With rev-vdW-DF2, we obtain for H transfer from adsorbed NH3 to adsorbed acac, giving Hacac* + NH2*, on Ru(10-15) (Hacac: acetylacetone (enol), acac: acetylacetonate) a TS N···H distance (bond cleavage) of 1.42 Å, a r(O···H) of the newly forming bond in the transition structure of 1.14 Å, a modulus of the imaginary harmonic frequency of the transition structure on a rigid slab of 589 cm⁻¹, a Bader charge on the adsorbate in the transition state (net) of -0.61 e and a ZPVE correction to the forward barrier height of -0.11 eV.
With rev-vdW-DF2, we obtain for Ta(CH3O)3(NH)* isomerization to Ta(CH3OH)(CH3O)2N* on ε-TaN(10-11) (N termination) a TS N···H distance (bond cleavage) of 1.41 Å, a r(O···H) of the newly forming bond in the transition structure of 1.15 Å, a modulus of the imaginary harmonic frequency of the transition structure on a rigid slab of 984 cm⁻¹, a Bader charge on the adsorbate in the transition state (net) of -0.48 e and a ZPVE correction to the forward barrier height of -0.12 eV.
Calculations on the reaction NH3* + Br* → NH2* + HBr* on Mo/N-terminated β-Mo2N(001) with rev-vdW-DF2 yield a TS N···H distance (bond cleavage) of 2.01 Å, a r(H···Br) of the newly forming bond in the transition structure of 1.50 Å, a modulus of the imaginary harmonic frequency of the transition structure on a rigid slab of 93 cm⁻¹, a Bader charge on the adsorbate in the transition state (net) of -0.52 e and a ZPVE correction to the forward barrier height of -0.17 eV.
Calculations on the surface reaction NH3(ads) + F(ads) → NH2(ads) + HF(ads) on Mo(110) bearing 10.7 preadsorbed F per nm² (periodic surface cell of 1.12 square nanometres) with rev-vdW-DF2 (remark: the layer has a lower arrangement that the search missed; the layer rearranges into a higher form than its reference, and a lower one may exist) yield a TS N···H distance (bond cleavage) of 1.49 Å, a r(H···F) of the newly forming bond in the transition structure of 1.07 Å, a modulus of the imaginary harmonic frequency of the transition structure on a rigid slab of 246 cm⁻¹, a Bader charge on the adsorbate in the transition state (net) of -0.50 e and a ZPVE correction to the forward barrier height of -0.12 eV.
Calculations on the reaction CHNH2* → CHNH* + H* on N/Ti-terminated TiN(100) with rev-vdW-DF2 (remark: the barrier may be too low, as DFT didn't follow the whole path) yield a TS N···H distance (bond cleavage) of 1.40 Å, a modulus of the imaginary harmonic frequency of the transition structure on a rigid slab of 859 cm⁻¹, a Bader charge on the adsorbate in the transition state (net) of -0.11 e and a ZPVE correction to the forward barrier height of -0.21 eV.
Calculations on NH3* → NH2* + H* on the Si-terminated (10-11) surface of hexagonal MoSi2 with rev-vdW-DF2 yield a TS N···H distance (bond cleavage) of 1.56 Å, a modulus of the imaginary harmonic frequency of the transition structure on a rigid slab of 1163 cm⁻¹, a Bader charge on the adsorbate in the transition state (net) of -0.64 e and a ZPVE correction to the forward barrier height of -0.21 eV.